PBE predicts that CuGaSiO₄ in Cc (+1% biaxial strain in the (001) plane, other dimensions held) has a me* of 1.46 m_0.
PBE+D3 predicts that Cd₂B₂O₅ (cadmium pyroborate) in P1̄ (+1.5% biaxial strain in the (010) plane, other dimensions held) has a me* of 0.44 m_0.
PBE predicts that YLuO₃ in P3m1 (+3% biaxial strain in the (0001) plane, other dimensions held) has a me* of 0.39 m_0.
PBE predicts that In2AlN3 in P-3m1 (+2.4% uniaxial strain along [11-20], other dimensions held) has a me* of 0.12 m_0.
PBEsol predicts that Na₂ZnSiO₄ (sodium zinc orthosilicate) in C222₁ has a me* of 0.42 m_0.
r2SCAN predicts that monoclinic caustic soda (-2% biaxial strain in the (001) plane) has a me* of 0.51 m_0.
Measurements on unstrained In2O3 (Ia-3) find an electron mass of 0.3 m_e (density-of-states). revTPSS gives Rh2O3(II)-type diindium trioxide (+6.75% shear strain between [010] and [100]) a me* of 0.12 m_0.
rev-vdW-DF2 predicts that a free-standing 2D crystal of GeTe (germanium(II) telluride) (remark: doubtful) has a me* of 0.11 m_0.
PBE gives Mg₆ZnO₇ in R3̄m a me* of 0.42 m_0.
LDA gives Sn₂SSe₃ in P3̄m1 (at 1.5 GPa) a me* of 0.27 m_0.
mBJ gives Sr₂ScTaO₆ in Amm2 (remark: doubtful) a me* of 0.59 m_0.
LDA predicts that GaAlN₂ in Pmn2₁ has a me* of 0.25 m_0.
PBE gives SnSi5C6 in P31m a me* of 0.40 m_0.
PBE gives Y₃Sc₂InN₆ in P3m1 (+0.5% biaxial strain in the (0001) plane) a me* of 0.32 m_0.
PBEsol predicts that Li₂MnCl₄ in Fmmm (+3% biaxial strain in the (001) plane, other dimensions held) (remark: doubtful) has a me* of 8.62 m_0.
PBE gives CdZnS₂ in P4̄m2 a me* of 0.14 m_0.